Computed values

We ran Boltzmann equation in PET-MAD, on a structure that the potential relaxed and DFT didn't on tetragonal CuIn2AsTe2 (I-4m2, tetragonal) (temperature: 300) (remark: without scattering by electrons) and found that its BTE-calculated LTC along the b axis at room temperature using a machine-learning force field (MLFF) is 9.70 W m⁻¹ K⁻¹ and its lattice thermal conductivity κL in the c direction at room temperature from the phonon BTE with a machine learning interatomic potential is 7.74 W m⁻¹ K⁻¹.
When Chevrel-phase Mo3Te4 (temperature: 300) is calculated with Boltzmann equation in PET-MAD, on a structure that the potential relaxed and DFT didn't (remark: without scattering by electrons; metallic, and in good metals electrons carry most of the heat; the lattice part leaves out scattering by electrons, so may be too high), the BTE-calculated LTC along the b axis at room temperature using a machine-learning force field (MLFF) is 2.82 W m⁻¹ K⁻¹ and the lattice thermal conductivity κL in the c direction at room temperature from the phonon BTE with a machine learning interatomic potential is 3.35 W m⁻¹ K⁻¹.
We ran Boltzmann equation in PET-MAD, on a structure that the potential relaxed and DFT didn't on monoclinic ZrTi4N6 (C2/m, monoclinic) (temperature: 300) (remark: without scattering by electrons; metallic, and in good metals electrons carry most of the heat; the lattice part leaves out scattering by electrons, so may be too high) and found that its BTE-calculated LTC along the b axis at room temperature using a machine-learning force field (MLFF) is 6.76 W m⁻¹ K⁻¹ and its lattice thermal conductivity κL in the c direction at room temperature from the phonon BTE with a machine learning interatomic potential is 6.84 W m⁻¹ K⁻¹.